Simulation summary

crystal	symmetry	system	functional	remark	result	experiment
PbH3Br	No. 36	at 5 GPa	r2SCAN+D3(BJ)	doubtful	hole mass (harmonic mean over directions) 0.730 m_e	-
BaTa2Se2S4	Cm	at 0.5 GPa	r²SCAN	-	hole mass (harmonic mean over directions) 0.532 m_e	-
CuLiRbAs	No. 11	+1% biaxial strain in the (001) plane	GGA-PBEsol	-	hole mass (harmonic mean over directions) 0.275 m_e; energy relative to the unstrained cell 0.723 meV/atom; mean in-plane stress, positive in tension 0.473 GPa	-
Sn2SeTe	No. 8	-	DFT-LDA	-	hole mass (harmonic mean over directions) 0.187 m_e	-
Sn2ZrS4Se2	No. 8	-	DFT-LDA	-	hole mass (harmonic mean over directions) 0.429 m_e	-
AlYLu2O6	No. 148	on the lattice of La2YAlO6	MS2	-	hole mass (harmonic mean over directions) 1.517 m_e	-
carbon diselenide	No. 136	at 1 GPa	mTASK	doubtful	hole mass (harmonic mean over directions) 0.771 m_e	-
TaCdNO2	No. 99	-	HISS+SOC	doubtful	hole mass (harmonic mean over directions) 1.212 m_e	-
FeYb2H6	No. 225	-	GGA-PBEsol	doubtful	hole mass (harmonic mean over directions) 6.244 m_e	-
ZrHf2Pb2O8	No. 12	-	r²SCAN	-	hole mass (harmonic mean over directions) 0.773 m_e	-
Ga3In2P4Sb	No. 8	-	GGA-PBEsol	-	hole mass (harmonic mean over directions) 0.122 m_e	-
hexagonal diamond elemental silicon	-	-	mBJ	-	hole mass (harmonic mean over directions) 0.306 m_e	Si (Fd-3m): hole mass 0.537 m_e
Se2S	No. 1	-3.6% biaxial strain in the (001) plane, other dimensions held	TASK	-	hole mass (harmonic mean over directions) 1.521 m_e	-
AuAgRb2H6	No. 139	-	TASK	-	hole mass (harmonic mean over directions) 0.355 m_e	-
sodium metatantalate	No. 62	at 3 GPa	GGA-PBEsol	doubtful	hole mass (harmonic mean over directions) 2.399 m_e	-
CdCaPH	No. 166	on the lattice of CaZnPH	MS-B86bl	-	hole mass (harmonic mean over directions) 0.248 m_e	-